Computed values

Sn-for-Ge substitution at the Al/Ge interface, Al(001) on Ge(001), incorporated dose: 1.55x10^14 at/cm2 | DFT-HSE06 (remark: an idealized interface; the same calculation in r2SCAN failed its lab check) | electron injection barrier at the contact: 0.40 eV | SBH for holes: 0.35 eV
PdGa5 on top of aluminum arsenide (110) | r²SCAN with HSE06 band edges (remark: this method failed its lab check) | barrier height Φ_Bn: 1.01 eV | barrier height Φ_Bp: 0.98 eV
lanthanum oxide (0001) (P-3m1) contacted by FeNi(100) (P4/mmm) | r²SCAN+rVV10 with HSE06 band edges (remark: this method failed a lab check: a barrier's change between two metals on one substrate) | barrier height Φ_Bn: 1.82 eV | barrier height Φ_Bp: 3.45 eV
germanium monosulfide (100) (Pnma) contacted by PtCoO2(0001) (R-3m) | r²SCAN+rVV10 with HSE06 band edges (remark: this method failed a lab check: a barrier's change between two metals on one substrate) | barrier height Φ_Bn: 0.18 eV | barrier height Φ_Bp: 1.50 eV